Computed values

Formula  Symmetry  Case  Functional  Calculated Eg [eV]  observed
tetragonal copper niobium antimonide (CuNb2Sb3)  P-4m2  -  HSE12  0.0  -
hexagonal titanium indium carbide (TiIn3C3)  P6_3/mmc  on the lattice of ScIn3C3  PBEsol+DMFT  0.0  -
B4P3Bi  I-42m  -  r2SCAN+D4  0.7  -
triclinic C7H3ClN2O2  P-1  at 1.5 GPa  HSE06+D3(BJ)  3.7  -
trigonal niobium tungsten oxide (Nb7W6O30)  P3  -  HSE06  0.0  -
cubic potassium tantalum oxide (KTaO3)  Pm-3m  started as P4mm  optB88-vdW  2.0  band gap = 3.5 eV (perovskite, approximate)
orthorhombic AgPS  Pnma  at 2 GPa  r2SCAN  0.4  -
TiMn2Se6  P-3m1  at 4 GPa  HSE06  0.0  -